DFT results

According to r²SCAN+rVV10 with HSE06 band edges, orthorhombic FeP$_{2}$(010) on top of monoclinic TiS$_{3}$(001) has a hole barrier from FeP$_{2}$ into TiS$_{3}$ of -0.46 eV and an electron barrier from TiS$_{3}$ into FeP$_{2}$ of 0.07 eV.
According to r²SCAN+rVV10 with HSE06 band edges, monolayer ZrSe2 on PtTe2 (remark: this method failed a lab check: a barrier's change between two contacts, against spectra) has a Schottky barrier height for electrons of 0.226 eV and a Schottky barrier height for holes of 0.817 eV.
At the HSE06 + spin-orbit coupling level, Ga$_{0.9375}$In$_{0.0625}$As/Ge on Ge(110) (remark: this method failed a lab check: barrier for electrons) shows an electron barrier from Ga0.9375In0.0625As into Ge of 0.051 eV.
At the r²SCAN+rVV10 with HSE06 band edges level, the tetragonal FePt(001)/cubic CdSe(100) contact (remark: this method failed a lab check: a barrier's change between two metals on one substrate) shows a Schottky barrier height for electrons of 0.43 eV and a Schottky barrier height for holes of 0.96 eV.